| Crystal | Symmetry | Theory | Result |
|---|---|---|---|
| tetragonal Ca₅Pt₂Sn intermetallic | I4/mcm | r2SCAN meta-GGA | real dielectric function ε1(633 nm) -1.5; optical dielectric constant (imaginary part, 633 nm) 17 |
| orthorhombic tantalum phosphide Ta₅P₃ | Pnma | r2SCAN meta-GGA | DOS at the Fermi level 0.47 per eV per atom |